DFT results

Mg₄SnGeO₈ [P3m1] / r2SCAN+D3(BJ)-ATM / lowest zone-center optical phonon frequency (negative if imaginary): 88.47 cm^-1 / mean electronic dielectric constant ε∞: 3.172 / polarization-averaged long-wavelength refractive index: 1.781 / ne − no: 0.080
Cu₂GeS₃ [Imm2] / r²SCAN / average volume per atom: 18 Å³ per atom